{"compound": "fluorine interstitial (F_i) in a-In-Ga-Zn-O with In:Ga:Zn = 3:1:1", "system": "site of a twofold-coordinated fluoride anion at charge -1, F–In distances of 2.23 and 2.24 Å, Fermi energy at the conduction band edge, with respect to ½F₂", "method": "DFT-r2SCAN", "remark": "a learned potential made the glass; not checked against measurements; one site in one model", "formation energy of the defect in the -1 charge state [eV]": -2.72}
{"compound": "wz-ZnO with In and compensating vacancies on 4.17% and 2.08% of the cation lattice sites, respectively", "system": "zero stress, one Zn₄₅In₂O₄₈ special quasirandom structure (SQS)", "method": "DFT-HSE06", "remark": "not checked against measurements", "squared thickness-mode coupling factor k_t² [%]": 13.4}